At the TASK level, Ga-vacancy defect near the interface of a pseudomorphically strained Al$_{0.25}$Ga$_{0.75}$N epilayer on GaN(0001) (1.0 Å inside GaN from its Ga-polar (0001) interface with Al$_{0.25}$Ga$_{0.75}$N (interface 1), bonded to 4 N) (remark: one site in one model; a broken-symmetry spin state; the same calculation in HSE06 missed its lab check) shows a U_eff (q = 0) of 0.84 eV. According to TASK, interstitial oxygen near the interfaces of SiO$_2$ with the two polar faces of GaN (0.2 Å into the GaN from interface 1, the Ga face, (0001), of GaN against SiO2, bonded to 2 Ga + 1 N at charge +2, bonded to 3 Ga at charge -2) (remark: one site in one model; the same calculation in HSE06 missed its lab check) has a U_eff (q = +1) of 0.39 eV, a U_eff (q = 0) of 1.64 eV and a U_eff (q = -1) of 0.15 eV. At the r2SCAN level, nitrogen on the oxygen site near the interface of a-SiO$_2$ on a-InGaZnO$_4$ (site in the amorphous InGaZnO$_4$ film, 1.3 Å off interface 1, bonds to 1 gallium and 2 indium) (remark: one site in one model; includes a wider rearrangement of the stack; a lower state of another sort isn't counted; not converged with the cell's size; an unsure charge correction; the same calculation in HSE06 missed its lab check) shows a U_eff (q = +4) of 0.67 eV. According to r2SCAN, gallium on the hafnium site near the interface of a-HfO$_2$ on a-In$_3$GaZn$_2$O$_8$ (distance to interface 1 = 1.9 Å, in a-HfO$_2$, O coordination number 8) (remark: one site in one model; includes a wider rearrangement of the stack; involves a charge at which the stack's own anions bond to each other; not converged with the cell's size; the same calculation in HSE06 missed its lab check) has a U_eff (q = 0) of -0.54 eV. According to HSE06, an O vacancy near the interface of amorphous La2O3 on amorphous HfO2 (5.7 Å into the amorphous La2O3 from interface 1, at a site bonded to 4 La) (remark: one site in one model; a lower electronic state wasn't relaxed; a nearby site is lower; a lower state of another sort isn't counted; not converged with the cell's size; this method missed its lab check) has a U_eff (q = 0) of 0.02 eV. At the HSE06 level, interstitial O near the interface of amorphous HfO2 on amorphous In2O3 (5.0 Å into the amorphous In2O3 from interface 2, bonded to 2 In + 1 O at charge +2, bonded to 3 In at charge -2) (remark: one site in one model; includes a wider rearrangement of the stack; the defect moves or rebonds away from this site; not converged with the cell's size; its depth differs with its charge; this method missed its lab check) shows a U_eff (q = +1) of -1.12 eV and a U_eff (q = 0) of 1.77 eV. At the TASK level, V_Si near the nitrided SiO$_2$/4H-SiC interface on the polar faces (0.6 Å into the 4H-SiC from interface 1, the Si face, (0001), of 4H-SiC against nitrided SiO2, at a site bonded to 3 C + 1 N) (remark: one site in one model; the defect moves or rebonds away from this site; a broken-symmetry spin state; the same calculation in HSE06 missed its lab check) shows a U_eff (q = 0) of -0.58 eV and a U_eff (q = -1) of 0.75 eV. According to HISS, an interstitial O defect in the near-interface region of an amorphous HfO$_2$/monolayer WSe$_2$ stack (0.1 Å into the monolayer WSe2 from interface 1, bonded to 1 Hf + 1 Se at charge 0, bonded to 3 Hf at charge -2) (remark: one site in one model; includes a wider rearrangement of the stack; the defect moves or rebonds away from this site; not converged with the cell's size; its depth differs with its charge; the same calculation in HSE06 missed its lab check) has a U_eff (q = -1) of -2.22 eV. According to HISS, an In vacancy near the interface of Al2O3 on In-terminated InP(001) (0.2 Å into the InP from interface 1, the upper cation-terminated (001) face of InP against Al2O3, at a site bonded to 3 O + 2 P) (remark: one site in one model; the defect moves or rebonds away from this site; includes a wider rearrangement of the stack; not converged with the cell's size; the same calculation in HSE06 missed its lab check) has a U_eff (q = 0) of -2.09 eV. According to HSE06, V_N near the Al$_2$SiO$_5$/GaN(0001) interface (6.1 Å inside GaN from its N-polar (000$\bar{1}$) interface with Al$_2$SiO$_5$ (interface 2), bonded to 4 Ga) (remark: one site in one model; not converged with the cell's size; an unsure charge correction; this method missed its lab check) has a U_eff (q = +2) of -0.29 eV. At the TASK level, an O vacancy near the interface of orthorhombic Hf0.5Zr0.5O2(100) on amorphous Al2O3 (4.2 Å into the amorphous Al2O3 from interface 1, at a site bonded to 3 Al) (remark: one site in one model; not converged with the cell's size; a lower structure may be missing; the same calculation in HSE06 missed its lab check) shows a U_eff (q = +1) of -0.40 eV. At the TASK level, an interstitial H defect in the near-interface region of an amorphous SiO$_2$/monolayer MoS$_2$ stack (depth 0.4 Å in 1L-MoS$_2$ (from interface 1), 1 O neighbours at q = +1, 1 H neighbours at q = -1) (remark: one site in one model; includes a wider rearrangement of the stack; the defect moves or rebonds away from this site; its depth differs with its charge; the same calculation in HSE06 missed its lab check) shows a U_eff (q = 0) of -0.71 eV.